Computed values

EAM (force field) predicts that Al3Au7 (C2/m) (remark: doubtful: it relaxed to a cell whose proportions differ from the given one's by over 8%) has a volume of 17.0 Å3/atom. DFT (r2SCAN) predicts that Cs3VO4 (cesium orthovanadate) (Imm2) (remark: doubtful) has an orientationally averaged effective hole mass (harmonic average) of 4.494 m₀. DFT (r2SCAN) predicts that NiAs-type VS (P63/mmc) has a cell length a of 3.176 angstrom, a lattice parameter c of 6.061 angstrom, a density of 5.206 g/cc and an avg. NN distance r_NN of 2.379 angstrom. Measurements on VS (P63/mmc) find a = 3.36, c = 5.813 Å (B8_1) and a density of 4.89 g/cm³ (hexagonal, theoretical density). r2SCAN+D3(BJ) gives ZrTe5 (zirconium pentatelluride) (Cmcm) (shear strain of +2.25% between the [001] and [010] directions) an energy difference ΔE with respect to the unstrained lattice of 0.110 meV per atom and a shear stress of 0.047 GPa. MACE-MPA-0 (machine-learned potential) gives CdSnCl6 (P312) a compression modulus of 21 GPa. DFT (r2SCAN) predicts that TaRuO4 (P2/c) has a density of 8.593 g/cc, an avg. NN distance r_NN of 1.959 angstrom, a cell length a of 4.634 angstrom, a unit-cell edge length b of 5.727 angstrom, an angle between the a and c axes of the conventional cell of 91.23 degrees and a mean distance between the ruthenium site and the 6 closest atoms of 2.051 angstrom. DFT (r2SCAN) gives NbTaAs2 (Imm2) a volume of 17.5 Å3/atom. hybrid DFT (HSE06) gives NbTaY2O8 (P2) a threshold energy for strong absorption (10 per micrometer) of 5.872 eV, a power reflection coefficient at 589 nm of 12.52 %, an index of refraction at 589 nm of 2.095, an extinction coefficient k at 589 nm of 0.000, an index of refraction at 193 nm of 2.912 and an extinction coefficient k at 193 nm of 0.652.